Computed values

hybrid DFT (HSE06) run on Pt3Ni5GeSi3 (space group Pm, no. 6), neutral Ge antisite on the Si site (next to 6 Ni and 3 Pt), supercell of 24 atoms finished: average DOS within approximately ±0.4 eV of the Fermi level = 0.154 states/eV per atom
r2SCAN+SOC run on Ca-Au-Bi compound Ca2Au3Bi (space group P6/mmm, no. 191), Zr incorporated on the Ca sublattice (next to 12 Au and 2 Ca), site fraction 1/12 (remark: doubtful) finished: average DOS within approximately ±0.4 eV of the Fermi level = 0.349 states/eV per atom
DFT-PBEsol run on strontium silver silicide SrAgSi (space group P63/mmc, no. 194), Ge incorporated on the Si sublattice, site fraction 1/8 finished: average DOS within approximately ±0.4 eV of the Fermi level = 0.716 states/eV per atom
HSEsol run on La-Y-Pt-Ga compound La2YPt4Ga3 (space group C222, no. 21), neutral Ga antisite on the Pt site (site 3 of 3), supercell of 30 atoms finished: average DOS within approximately ±0.4 eV of the Fermi level = 0.484 states/eV per atom
vdW-DF-cx run on TaSn2S2Se4 (space group P3m1, no. 156), neutral Se-site vacancy (site 3 of 4), supercell of 36 atoms finished: average DOS within approximately ±0.4 eV of the Fermi level = 0.294 states/eV per atom
BEEF-vdW run on 6H-BaFeO3 finished: average DOS within approximately ±0.4 eV of the Fermi level = 0.243 states/eV per atom, spin polarization P close to the Fermi level = -80.72 %, largest local magnetic moment (spin contribution) = 3.566 μB
OFR2 run on MAX-phase Ti2GaN, Pb incorporated on the Ti sublattice, 25% Pb-doped finished: average DOS within approximately ±0.4 eV of the Fermi level = 0.470 states/eV per atom
DFT (r2SCAN) run on Zr3In (space group P63/mmc), neutral Zr-on-In antisite (site 1 of 2), 32-atom cell (remark: doubtful: the average over energy may be far from the value at the Fermi level itself, and can even change the other way) finished: average DOS within approximately ±0.4 eV of the Fermi level = 0.950 states/eV per atom
hybrid DFT (HSE06) run on Sn2Si9C (space group P3m1, no. 156), neutral Sn-site vacancy (next to 4 Si), supercell of 36 atoms finished: average DOS within approximately ±0.4 eV of the Fermi level = 0.121 states/eV per atom
BEEF-vdW run on 1T-ZrTe2 (space group P-3m1) (remark: doubtful) finished: average DOS within approximately ±0.4 eV of the Fermi level = 0.308 states/eV per atom
rev-vdW-DF2 run on Hf-Pt-Ga compound HfPt6Ga (space group P4/mmm, no. 123) finished: average DOS within approximately ±0.4 eV of the Fermi level = 0.491 states/eV per atom
HSE12 run on Ti-Zr-Co-Rh compound Ti4Zr2CoRh5 (space group I4/mmm, no. 139) finished: average DOS within approximately ±0.4 eV of the Fermi level = 0.347 states/eV per atom, spin polarization P close to the Fermi level = 25.83 %, largest local magnetic moment (spin contribution) = 1.870 μB